DFT results

Cd5Zn3S7Se (P3m1), neutral Cd vacancy (site 3 of 5), 48-atom cell | DD-r2SCANH | computed widest band gap in the vicinity of the Fermi level: 1.640 eV | computed E_gap (HOMO-LUMO): 0.000 eV
orthorhombic SnPd2, W substitutional on Sn, 1/8 substitution | DFT (PBEsol) | electronic density of states near the Fermi level (within about 0.4 eV): 0.488 states/eV per atom